Computed values

[HSE06] wurtzite gallium mononitride (#186), Ir atom occupying a Ga lattice site (Ir_Ga), in its lowest form at each charge (remark: a doubtful electronic state; not checked against measurements): ε(+2/+1) − E_VBM at ΔV/V = -1.5% (hydrostatic) = 1.350 eV, ε(+2/+1) − E_VBM at ΔV/V = +1.5% (hydrostatic) = 1.388 eV, ε(+2/+1) − E_VBM at +2% biaxial (001) strain = 1.265 eV, thermodynamic transition level (+2/+1) relative to the valence band maximum, uniaxial stress along [100] giving -1% strain, energetically preferred orientation = 1.283 eV, thermodynamic transition level (+2/+1) relative to the valence band maximum, uniaxial stress along [100] giving +1% strain, energetically preferred orientation = 1.296 eV
[HSE06] ZrSiO4 (I41/amd), La on Zr's site next to interstitial H, in its lowest form at each charge (remark: the supercell may bias an open shell's anisotropy; not checked against measurements): ε(+2/0) − E_VBM at ΔV/V = -1.5% (hydrostatic) = 0.183 eV, ε(+2/0) − E_VBM at ΔV/V = +1.5% (hydrostatic) = 0.194 eV, ε(+2/0) − E_VBM at -2% biaxial (001) strain = 0.311 eV, ε(+2/0) − E_VBM at +2% biaxial (001) strain = 0.063 eV, thermodynamic transition level (+2/0) relative to the valence band maximum, uniaxial stress along [100] giving -1% strain, energetically preferred orientation = 0.209 eV, thermodynamic transition level (+2/0) relative to the valence band maximum, uniaxial stress along [100] giving +1% strain, energetically preferred orientation = 0.151 eV
[HSE06] monoclinic zirconium(IV) oxide (#14), Mo atom occupying a Zr lattice site (Mo_Zr), in its lowest form at each charge (remark: the supercell may bias an open shell's anisotropy; not checked against measurements): ε(+2/+1) − E_VBM at ΔV/V = -1.5% (hydrostatic) = 2.102 eV, ε(+2/+1) − E_VBM at ΔV/V = +1.5% (hydrostatic) = 2.131 eV, ε(+2/+1) − E_VBM at -2% biaxial (001) strain = 2.256 eV, ε(+2/+1) − E_VBM at +2% biaxial (001) strain = 2.082 eV, defect level E(+2/+1) − Ev, uniaxially stressed along [100] to -1% strain = 2.136 eV, defect level E(+2/+1) − Ev, uniaxially stressed along [100] to +1% strain = 2.068 eV
[HSE06] diamond-cubic germanium (#227), substitutional Sb atom complexed with a substitutional As atom (Sb_Ge–As_Ge), in its lowest form at each charge (remark: the pair may not be bound): ε(+2/0) − E_VBM at ΔV/V = -1.5% (hydrostatic) = 0.429 eV, ε(+2/0) − E_VBM at ΔV/V = +1.5% (hydrostatic) = 0.446 eV, charge transition level ε(+2/0) relative to the VBM at -2% biaxial strain in the (001) plane, most favorable defect orientation = 0.314 eV, charge transition level ε(+2/0) relative to the VBM at +2% biaxial strain in the (001) plane, most favorable defect orientation = 0.267 eV, thermodynamic transition level (+2/0) relative to the valence band maximum, uniaxial stress along [110] giving -1% strain, energetically preferred orientation = 0.356 eV, thermodynamic transition level (+2/0) relative to the valence band maximum, uniaxial stress along [110] giving +1% strain, energetically preferred orientation = 0.388 eV